Simulation summary

YNi2Sn3 in I4/mmm, tetragonal | r2SCAN meta-GGA | DOS at EF 0.47 per eV per atom
La6TeSe2S3 in C2/m, monoclinic | r2SCAN+rVV10 | ρλ figure of merit along the worst transport axis 57.3 ×10⁻¹⁶ Ω m²
Sr2Mg3 in Cmce, orthorhombic | r2SCAN meta-GGA | volume per atom 35.7 Å³/atom
MgTaN2 in I41/amd, tetragonal | r2SCAN meta-GGA | absorptive part of the interband relative permittivity at 0.5 eV 13 | absorptive part of the interband relative permittivity at 0.75 eV 3.0 | absorptive part of the interband relative permittivity at 1 eV 1.8 | absorptive part of the interband relative permittivity at 1.25 eV 1.6 | absorptive part of the interband relative permittivity at 1.5 eV 1.5 | absorptive part of the interband relative permittivity at 2 eV 0.82
Zn2InSb2 in I4/mmm | r2SCAN+rVV10 | spectral position of the reflectivity minimum 540 nm | reflectivity at the dip 45 %
Hf2Ti3Sb2 in C2/m | r2SCAN meta-GGA | Hf 5d partial density of states at the Fermi level per eV per Hf atom 0.42 | Ti 3d partial density of states at the Fermi level per eV per Ti atom 0.76 | Sb 5s partial density of states at the Fermi level per eV per Sb atom 0.011 | Sb 5p partial density of states at the Fermi level per eV per Sb atom 0.068
MoRh6Pt2 in C2/m, monoclinic | r2SCAN meta-GGA | average Mo Bader charge 1.15 e | average Rh Bader charge -0.03 e | average Pt Bader charge -0.47 e
NH4MgBr3 in P63, hexagonal | r2SCAN+rVV10 | splitting of the top two valence bands 0.00 eV